With HSE06 on r2SCAN geometries, we obtain for the recoil ejection of SiBr3 from the surface of Br/Si(100) at a coverage of 8.5 nm⁻² (substrate initially bare with p(2×2) buckled dimers) (kick along the outward normal to the group SiBr3 as a whole, which has 1 Si-Si bond to the surface and whose Si lies 1.48 Å below the highest atom, 1.18 nm² cell at 0 K) (remark: the same calculation in r2SCAN missed its lab check on differences between elements' cohesive energies) an energy required to fully detach neutral SiBr₃ without re-optimisation of either fragment of 2.22 eV. Calculations on the reaction Cl(g) → Cl(surface) on Cl/Ir(100) with 20.4 Cl atoms nm⁻² adsorbed on the originally clean surface (1.18 nm² cell) with rev-vdW-DF2//r2SCAN+rVV10 (remark: r2SCAN+rVV10 missed its lab check; a rebuilt layer, which a real surface needn't reach; r2SCAN+rVV10's magnetism here may be an artefact) yield an integral reaction energy at this coverage, averaged from zero coverage of -2.48 eV. With HSE06 on r2SCAN geometries, we obtain for Mn_In at the P core of the perfect 60° dislocation in InP (space group No. 216) (Burgers vector 1/2⟨110⟩, line along ⟨110⟩, glide plane (111), core structure: glide set, with a 5/7 ring and a single period, one defect per 16.7 Å of line) (remark: the same calculation in r2SCAN missed its lab check in Si; the core shifts or is rebuilt, so it depends on the defects' spacing; includes the potential of a charged line, which depends on the cell) a dislocation binding energy for a Fermi level 0.81 eV above the valence band maximum, positive if attractive of 0.41 eV and a dislocation binding energy for a Fermi level 1.2 eV above the valence band maximum, positive if attractive of 0.13 eV. Calculations on the gas-phase silylation reaction WO₂Cl₂ + SiH₂Cl₂ → WO₂(SiHCl₂)Cl + HCl with PW6B95-D3(BJ)//ωB97X-D3(BJ) (remark: not checked against measurements) yield a H(products) − H(reactants) at 298 K of 118.3 kJ/mol. With DFT-PBEsol, we obtain for w-Zn₀.₆₇Mg₀.₃₃O:Sr with Sr at 16.7% of cation sites (stress-free, one quasi-random Zn24Mg16Sr8O48 cell, single domain) (remark: not checked against measurements) a stress-form piezoelectric constant (e33) of 1.44 C m⁻², a stress-form piezoelectric constant (e31) of -0.55 C m⁻², a stress-form piezoelectric constant (e15) of -0.51 C m⁻² and an effective thin-film piezoelectric coefficient e31,f of -1.39 C m⁻². Calculations on CH₃CH₂I* → CH₃CHI* + H* on Ru(0001) precovered with 1.3 dmpd nm⁻² (1.59 nm² cell, dmpd: 2,4-dimethylpentadienyl) with RPBE//rev-vdW-DF2 (remark: only an estimate, as no saddle converged; further bonds break past the saddle) yield an Ea from the adsorbed reactant of 1.18 eV and an Ea,rev (from separately adsorbed products) of 0.80 eV. Calculations on the reaction Rh(acac)(cod)* → Rh(cyclo[CCH2CH2CHCHCH2CH2CH])(acac)* + H* on Rh(211) precovered with 7.3 CO per nm² (1.78 nm² cell, acac: acetylacetonate, cod: 1,5-cyclooctadiene) with rev-vdW-DF2 yield a C-H separation at the saddle point for the dissociating bond of 1.53 Å, a magnitude of the TS imaginary frequency with the slab atoms held fixed of 742 1/cm, a net adsorbate charge at the transition state from Bader analysis of 0.23 e and a ZPE correction to the forward barrier of -0.17 eV. With HISS + one-dimensional multiphonon theory with HSE06 coupling, we obtain for Al_Si-Zr_Si in alpha-quartz SiO₂ (space group No. 154) (net spin 1 μB at charge 0 and 0 μB at charge -1) (remark: the pair isn't bound at some charges; from an extrapolated curve; near or past the s-wave limit, so it only shows fast capture; depends on where the coupling is taken; such values missed their lab check badly, and real capture can be far faster) a hole capture cross section by direct multiphonon emission at 300 K for the defect in charge state -1 of 1.1e-13 cm². With HSE06 ΔSCF on r2SCAN geometries, we obtain for an O atom (neighbours Ga at 1.81 Å (which has 4 O), Ga at 1.86 Å (5 O), Ga at 2.08 Å (4 O); 2.18 Å from the defect) at an O vacancy (charge 0; the missing O was bonded to 3 Ga; nearest metals Ga at 1.4 Å, Ga at 1.7 Å, Ga at 2.3 Å, Ga at 3.0 Å and Ga at 3.6 Å) in amorphous-phase Ga₂O₃ (remark: not checked against measurements; a learned potential made the glass) a ΔEB(O 1s) with respect to the pristine-film O average of -0.33 eV. Calculations on Si at the Σ11 (332) symmetric tilt boundary about [1-10] in fcc Al (0.89 solute atoms per nm²) with DFT-PBEsol (remark: the same calculation in r2SCAN missed its lab check) yield a min. E_seg, E(most stable segregation site) − E(most stable site in bulk Al) of -0.25 eV. With optB88-vdW//rev-vdW-DF2, we obtain for the elementary step Al(CH₃O)(CH₃)* → Al(CH₃)* + CH₃O* on the Al-terminated D0₂₃-ZrAl₃(110) slab (remark: this method puts whole depositions too far uphill) a reaction energy for separately adsorbed reactants and products of 0.21 eV. Calculations on a surface In atom (bonded to 5 O, and to N of the adsorbate; 1.2 Å below the adsorbate-free surface's top heavy atom) beside intact adsorbed pyridine on uncovered (111) face of In₂O₃ in its bixbyite form (coverage 0.56 per nm²) with r2SCAN+rVV10 yield a smallest bonded In–O distance of 2.13 Å, a longest In–O bond length of 2.22 Å and a surface–adsorbate In–N bond length of 2.41 Å. Calculations on N_O-Ti_Hf in monoclinic HfO₂ (space group No. 14) (charge +3, on the O site with 3 Hf at 2.04 to 2.14 Å, atom: Ti with 6 O at 1.91 to 2.51 Å and 1 N at 1.99 Å, part of the defect) with r2SCAN ΔSCF (remark: such values missed their lab check, which had only other elements) yield a Ti 2p BE shift referenced to the titanium-on-hafnium defect with charge 0 of 0.12 eV, an initial-state Ti 2p binding-energy shift with respect to the Ti_Hf defect with charge 0 of 0.02 eV and a final-state component of the Ti 2p CLS (vs. Ti_Hf with q = 0) of 0.10 eV. Calculations on interstitial manganese (Mnᵢ) diffusion in GaP (path: the lowest for long-range travel, charge +2) with DFT-PBEsol (remark: not checked against measurements) yield a lowest principal component of the activation elastic dipole tensor, transition state minus the orientation average of the ground state (positive if the crystal expands) of 1.1 eV, a middle eigenvalue of ΔP = P_saddle − ⟨P_ground state⟩, with ⟨ ⟩ the average over orientations (positive for lattice expansion) of 2.9 eV and a largest eigenvalue of ΔPij = Pij(saddle) − ⟨Pij(ground state)⟩ averaged over orientations (positive for lattice expansion) of 2.9 eV. With transition-state theory on HSE06//r2SCAN+rVV10 with r2SCAN+rVV10's prefactor, we obtain for a single In adatom on monolayer 1T-SnS2 (remark: the same calculation in r2SCAN+rVV10 missed its lab check on barriers; the program warned about an electronic state; may depend on the cell and k-mesh; only a scale, as the barrier is under 3 kT) a surface-diffusion hop rate per path, lowest-barrier direction, 250 °C of 1.2e+11 s⁻¹ and a surface-diffusion hop rate per path, lowest-barrier direction, 400 °C of 2e+11 s⁻¹. With rev-vdW-DF2, we obtain for the surface dissociation step Al(C₂H₅)F* + * → Al(C₂H₅)* + F* on Al/Ru-terminated RuAl(110) (remark: this method missed its lab check; the top lies below the separated reactants or products) an Ea from the adsorbed reactant of 0.51 eV. With r2SCAN+rVV10, we obtain for the reaction Si-Si + CH3OH → Si-OCH3 + H-Si of one molecule with one Si-Si bond in hydrogenated amorphous silicon carbide (SiC:H) with 42% H (modelled as Si40C44H60) (at one 2.39 Å bond picked for a low transition state, with the attacked Si bonded to 2 C and 2 Si, and the leaving Si to 1 H, 2 C and 1 Si at angles of 98°, 116° and 116° to the bond, before the molecule comes) (remark: the glass is a bond-switching model) a Bader charge on the attacked Si atom of 1.65 e and a Bader charge on the leaving Si atom of 2.00 e. Calculations on wurtzite GaN with Ca on 16.7% of the cation sites and Zr on 16.7% of the cation sites ((0001) film at -2% biaxial strain, one quasi-random Ga32Ca8Zr8N48 cell) with r2SCAN+rVV10 yield a V/N_cation of 25.28 Å^3, a c/a lattice parameter ratio of 1.642, an internal parameter u averaged over the cell of 0.3772 and an average in-plane normal stress, (σ1 + σ2)/2, tension positive of -5.2 GPa. Calculations on Ru on Zr's site in monoclinic ZrO2 (space group P21/c) (charge -3, spin 1/2, about C1 symmetry, nucleus: O with 2 Zr at 1.92 to 2.00 Å, 2.89 Å from the atom with the most spin) with PBEsol on HSE06 geometries (remark: this charge is never the stable one; the sign means little, as η is near 1) yield a nuclear quadrupole coupling constant of ¹⁷O of 1.16 MHz. With DFT-PBEsol, we obtain for interfacial Al in coherently matched Rh(111)/Ru(0001) (one solute atom per 0.75 nm², matched at 1:1 surface cells, rotated by 0°, Ru strained by -0.6% and -0.6%) (remark: the same calculation in r2SCAN missed its lab check; an idealized interface, with no sites tried inside the Ru; the conductor would break within itself first) a Rice-Wang change in work of separation per solute atom, solute on the Rh fracture surface (negative if embrittling) of -0.27 eV. With TASK on r2SCAN geometries, we obtain for BP:C (F-43m, [C] = 1.3×10²¹ cm⁻³, 3.12% of the B sublattice) (periodic array of neutral dopants, at the undoped r2SCAN lattice, no spin-orbit coupling) (remark: not checked against measurements) a rigid-band EF − E_CBM of the pure host at equal electron concentration of 0.318 eV and a rigid-band density of states at the Fermi level of the undoped host at the same electron concentration of 6.4e+21 per eV per cm³. With DD-PBE0 on r2SCAN geometries, we obtain for Ni interstitial in a-Al₂SiO₅ (mean over cells' lowest sites) (remark: not checked against measurements; a learned potential made the glass) an E(2+/+) - E_VBM of 4.49 eV and an E(+/−) - E_VBM of 5.77 eV. Calculations on the gas-phase ion-pair formation e⁻ + Pt(CO)2(NCMe) → Pt(CO)2⁻ + MeCN⁺ + e⁻ (NCMe: acetonitrile) with ωB97M-V//ωB97X-D3(BJ) (remark: not checked against measurements) yield a thermodynamic threshold (T = 0 K) of 11.47 eV. With DFT-HSE06, we obtain for the point defect Co_Ti in anatase TiO₂ (net spin 4 μB at charge -1 and 3 μB at charge -2) a total mass-weighted distortion ΔQ (-1/-2) of 1.39 amu^½ Å and a largest shift in atomic position between the relaxed -1 and -2 charge states of 0.14 Å.